{"formula": "non-crystalline Ge₈Se₅₀Te₄₂", "xc": "r²SCAN+rVV10", "remark": "a learned potential made the glass; this method failed its lab check; its conductivities tend to be low", "Allen-Feldman thermal conductivity at 100 K [W/(m K)]": 0.127, "Allen-Feldman thermal conductivity at 150 K [W/(m K)]": 0.132, "Allen-Feldman thermal conductivity at 200 K [W/(m K)]": 0.134, "Allen-Feldman thermal conductivity at 250 K [W/(m K)]": 0.135, "Allen-Feldman thermal conductivity at 400 K [W/(m K)]": 0.136, "Allen-Feldman thermal conductivity at 500 K [W/(m K)]": 0.136}